an O vacancy near the interface of amorphous ZrO2 on amorphous SiO2 (0.6 Å into the amorphous ZrO2 from interface 2, at a site bonded to 1 Si + 2 Zr) was studied in DFT-HSE06 (remark: one site in one model; the glass itself may hold the carrier; includes a wider rearrangement of the stack; not converged with the cell's size; this method missed its lab check), where its vertical transition level relative to the a-ZrO2 valence band maximum, q = -1 → 0 equals 3.62 eV, its E_rel (q: -1 → 0, after the vertical transition) equals 1.13 eV and its mass-weighted atomic displacement on charge capture or emission, ΔQ (0/-1) equals 3.0 amu^½ Å.